Calculated properties

We ran r²SCAN on trigonal ordered CdS0.125Se0.875 (No. 156) and found that its cell volume per atom is 28.5 Å³ per atom.